DFT results

* K<sub>3</sub>F<sub>2</sub>Cl in P-3m1, #164: HSE06+BSE binding energy of the lowest direct exciton 1.081 eV, energy of the lowest bright exciton 5.097 eV, refractive index at 589 nm with excitons 1.582
* Ca<sub>2</sub>MoO<sub>5</sub> in C2, #5, under an applied pressure of 6 GPa: HSE06+BSE binding energy of the lowest direct exciton 1.724 eV, energy of the lowest bright exciton 3.433 eV, refractive index at 589 nm with excitons 2.065
* PbB<sub>2</sub>SnO<sub>6</sub> in R-3, #148, uniaxial ε_[0001] = +3%, ε<sub>⊥</sub> = 0: HSE06+BSE binding energy of the lowest direct exciton 0.678 eV, energy of the lowest bright exciton 4.825 eV, refractive index at 589 nm with excitons 2.071
* HfO2 in Pmn21: HSE06+BSE binding energy of the lowest direct exciton 0.777 eV, energy of the lowest bright exciton 5.309 eV, refractive index at 589 nm with excitons 2.156 [lab value: HfO2 (phase not stated): refractive index = 1.95 (infrared)]
* LaYO3 in P-3m1, +2% uniaxial strain along [0001], other dimensions held: HSE06+BSE (remark: doubtful) binding energy of the lowest direct exciton 0.525 eV, refractive index at 589 nm with excitons 2.151
* Rb<sub>2</sub>SrCdCl<sub>6</sub> in Fm-3m, #225: HSE06+BSE binding energy of the lowest direct exciton 0.925 eV, refractive index at 589 nm with excitons 1.790
* LaTiBiO6 in P312, on the lattice of LaZrBiO6: HSE06+BSE (remark: doubtful) binding energy of the lowest direct exciton 0.633 eV, energy of the lowest bright exciton 2.762 eV, refractive index at 589 nm with excitons 2.462
* TlSbF<sub>4</sub> in C2, #5: HSE06+BSE binding energy of the lowest direct exciton 1.270 eV, energy of the lowest bright exciton 4.198 eV, refractive index at 589 nm with excitons 1.875